First-principles data

DFT (r2SCAN) predicts that monoclinic ordered Mg0.25Zn0.5Hg0.25S0.25Se0.75 [Pm, no. 6] has a calculated band gap E_g of 1.24 eV.

PET-OMat-S (machine-learned potential) gives the tetragonal MgAg2Cu(100) surface [I-4m2, no. 119] (film thickness 3.9 Å) an E_surf of 0.94 J m-2.

PBEsol+DMFT predicts that linzhiite (iron disilicide) has a max. long-lived d moment (PM state) of 0.186 Bohr magnetons and a largest instantaneous d-shell magnetic moment of 1.572 Bohr magnetons.

HISS gives the (001) surface of LiCaAs [Pnma] (3.9 Å film) an electron affinity of 1.60 eV.

DFT (r2SCAN) gives ZnS [P3m1] a cell parameter a of 3.808 angstrom and a unit-cell edge length c of 24.94 angstrom.

HISS gives the trigonal HfNiAuAl(10-10) surface [P-3m1, no. 164] (film thickness 3.7 Å) (remark: doubtful: it includes the strain energy of another functional's geometry) an E_surf of 2.33 J m-2.

MACE-MPA-0+D3(BJ) (machine-learned potential) gives a Rb_Sr center (8-fold site) in monoclinic strontium orthogermanate [P21/c, no. 14] (1 out of 8) a ΔE_sub of 4.07 eV.

DFT (LDA) predicts that a two-dimensional crystal of rhombohedral Hf2TaS3Se3 [R3, no. 146] (2-layer slab) (remark: doubtful) has a work function Φ of 5.25 eV.